DFT results

| Compound | Space group | System | Method | Remark | E$_{surf}$ [J m-2] |
|---|---|---|---|---|---|
| (10$\bar{1}$2)-oriented Be1 Bi18 C1 In4 Zr30 surface | P31m | - | r2SCAN | - | 1.20 |
| (110)-oriented Fe1 Si1 Ta4 surface | P4/mcc | - | r2SCAN | - | 2.90 |
| (1$\bar{1}$1)-oriented Cu47 Ge6 Pd1 surface | P1 | - | r2SCAN | - | 1.40 |
| (11$\bar{2}$0)-oriented Cs1 I1 Xe34 surface | P$\bar{6}$m2 | - | r²SCAN+rVV10 | - | 0.08 |
| (001)-oriented S2 Zr1 surface | P2$_1$/m | - | r²SCAN+rVV10 | - | 0.17 |
| (110)-oriented Mn3 O16 Sc8 Zn1 surface | P$\bar{4}$m2 | same orientation, cut at a different position | r2SCAN | may be polar | 1.55 |
| (10$\bar{1}$3)-oriented Hf1 Re4 Y1 surface | P6$_3$mc | - | r2SCAN | - | 2.73 |
| Ba24Rh(BO3)8P7 | P-3m1 | (11-22) surface | r2SCAN | - | 0.65 |
| (101)-oriented As4 Ba2 Ga1 Ta1 surface | I$\bar{4}$ | - | r2SCAN | may be polar | 0.49 |
| (101)-oriented I1 N12 Ni11 Zr36 surface | Pmm2 | NM calculation | r2SCAN | - | 1.66 |
| (110)-oriented As4 B1 Ga1 In2 surface | I$\bar{4}$ | - | r2SCAN | - | 0.67 |
| (110)-oriented Ag1 Ga1 S3 Zn1 surface | C222$_1$ | - | r2SCAN | - | 0.45 |